C54 TiSi2(001) with one adsorbed Ti atom per cell, 157 Å² surface cell, with a the shortest axis and c the longest by DFT-r2SCAN (remark: the bare face reconstructs in this cell) -> d_Si-Ti (mean, added atom–substrate bonds) 2.59 Å, average adsorbate–substrate Ti–Ti bond length 2.91 Å